formula, space group, system, method, result
orthorhombic K2CoH5, Immm, -, r2SCAN, calculated band gap 0.94 eV
monoclinic Nb2TeI3, C2/m, -, r2SCAN+rVV10, energy of formation -0.59 eV/atom
LiLaBi2, P4/nmm, -, r2SCAN, calculated band gap 0.00 eV
tetragonal ThSbSe, P4/nmm, -, r2SCAN, density 8.90 g/cm³; cohesive energy 5.12 eV/atom; states at Fermi level 0.44 per eV per atom
rhombohedral KAl2As2, R-3m, -, r2SCAN+rVV10, energy of formation -0.51 eV/atom
In2SiF6, P-3m1, -, r2SCAN+rVV10, density 4.62 g/cm³; energy above competing phases 15 meV/atom; cohesive energy 4.48 eV/atom
tetragonal VBeAl2, I4/mmm, -, r2SCAN, energy of formation -0.14 eV/atom
TlTe2, I4/mmm, -, "r2SCAN+rVV10, from the Fermi surface", mean plasma frequency 6.85 eV
monoclinic AuScGeTe3, Cm, ISPIN = 1, r2SCAN+rVV10, density 6.87 g/cm³; cohesive energy 3.80 eV/atom
Ge-fresnoite (barium titanium germanate), P4bm, -, "at 0 K, r2SCAN", largest clamped Pockels coefficient r 6.04 pm/V; clamped n³r in the best direction 35.6 pm/V; largest clamped n³r over the permittivity along the field 2.04 pm/V
SrInSn, P63mc, -, PBEsol, phonon-limited resistivity at 300 K along the best direction 44.09 μΩ cm; ratio of the highest to the lowest resistivity by direction 4.16; phonon-limited resistivity at 77 K by Ziman's formula 21.63 μΩ cm; rise of the phonon-limited resistivity with temperature at 300 K 0.34 % per K; Drude lifetime of the electrons at 300 K 4.8 fs; plasma energy in PBEsol 3.38 eV
rhombohedral KIrTe2, R-3m, temperature: 300, "self-consistent phonons (a learned potential corrected by r2SCAN+rVV10, on DFT's structure as the potential relaxed it when warm)", "lowest static frequency in the superlattice at 300 K by SCPH in a potential corrected to r2SCAN 26 cm⁻¹; static frequency of the softest mode that doubles the cell at 300 K by SCPH in a potential corrected to r2SCAN 26 cm⁻¹; static frequency of the lowest optical mode at Γ at 300 K by SCPH in a potential corrected to r2SCAN 90 cm⁻¹; static frequency of the lowest optical mode at Γ, if it's polar, at 300 K by SCPH in a potential corrected to r2SCAN 90 cm⁻¹; anharmonicity σ at 300 K by SCPH in a potential corrected to r2SCAN+rVV10 0.18; volume at 300 K by SCPH in a potential corrected to r2SCAN 27.95 Å³ per atom"